second transition state in the aqueous oxidation of the Si-H bond of Si-H at a corner of a ten-atom cage cut from silicon and capped with H, as on a (111) face (a cluster model of silicon) by HO2⁻, 3 further explicit waters, etchant at 1 mol/L, multistep oxidation; at this point: H-O forms, Si-H breaks and O-O breaks by B3LYP-D4/C-PCM -> r(Si–H_leaving) 1.590 Å, magnitude of the unstable-mode frequency 660 1/cm